Calculated properties

Hf₃CoNi₂Si₃ (space group P3m1) by TPSS → density of states N(E) averaged over approximately EF ± 0.2 eV 0.595 states/eV per atom